Calculated properties

Crystal & Symmetry & Case & Method & Remark & Result \\
\hline
MgCo6Si2Ge4 & P-6m2 & - & RPBE & - & mean density of states in a window of roughly ±0.4 eV centred on E_F 0.513 states/eV per atom \\
6R-CaSi2 & No. 166 & Ga_Si center (site 1 of 2), 1 out of 16 & r²SCAN & - & mean density of states in a window of roughly ±0.4 eV centred on E_F 0.133 states/eV per atom \\
VMoN2 & P-3m1 & neutral V-on-Mo antisite, 36-atom cell & LDA & - & mean density of states in a window of roughly ±0.4 eV centred on E_F 0.457 states/eV per atom \\
tetragonal Si2GeC & No. 115 & V_C^0 center, supercell of 32 atoms & GFN1-xTB (tight binding) & - & mean density of states in a window of roughly ±0.4 eV centred on E_F 0.266 states/eV per atom \\
hexagonal ordered W0.25Mo0.75N & No. 187 & V_Mo^0 center (site 1 of 2), supercell of 32 atoms & rev-vdW-DF2 & - & mean density of states in a window of roughly ±0.4 eV centred on E_F 0.396 states/eV per atom \\
HfNbCrN3 & P3m1 & - & GGA-PBE & doubtful & mean density of states in a window of roughly ±0.4 eV centred on E_F 0.295 states/eV per atom \\
orthorhombic K2WBr3Cl3 & No. 42 & - & LAK & doubtful & mean density of states in a window of roughly ±0.4 eV centred on E_F 0.722 states/eV per atom \\
cubic Ag6SbAsO8 & No. 195 & - & revTPSS & - & mean density of states in a window of roughly ±0.4 eV centred on E_F 0.377 states/eV per atom; mixing energy relative to Ag3AsO4 and Ag3SbO4 in the P-43n structure 4.794 meV/atom \\
orthorhombic FeCo2Sn3 & No. 51 & - & GGA-PBEsol & - & mean density of states in a window of roughly ±0.4 eV centred on E_F 0.925 states/eV per atom; spin polarization near E_F -26.48 %; highest spin moment of any atom 1.706 μ_B \\
tetragonal NbRu2Al & No. 123 & - & GGA-PBE & - & mean density of states in a window of roughly ±0.4 eV centred on E_F 0.316 states/eV per atom \\
Hf8Zr4AlGa3 & Fmm2 & - & LDA & - & mean density of states in a window of roughly ±0.4 eV centred on E_F 0.907 states/eV per atom \\
tetragonal FeAu7 & No. 139 & - & r²SCAN & - & mean density of states in a window of roughly ±0.4 eV centred on E_F 0.526 states/eV per atom; highest spin moment of any atom 3.368 μ_B \\